First-principles data

a-Al2O3 slab with 7.2 surface OH per nm², reaction O-H* + PH2(tBu) → O-PH2* + isobutane (PH2(tBu) = (tert-butyl)phosphine), 1.11 nm² of surface per supercell / r2SCAN+rVV10 (remark: one patch of a glass that a learned potential made; other bonds change too; the slab has a lower form) / H–C separation at the saddle point for the bond that forms: 1.73 Å / P–O separation at the saddle point for the bond that forms: 1.81 Å / dTS(O–H) of the bond cleaved in the reaction: 1.04 Å / dTS(P–C) of the bond cleaved in the reaction: 2.47 Å / TS imaginary frequency (lower bound): 527 cm^-1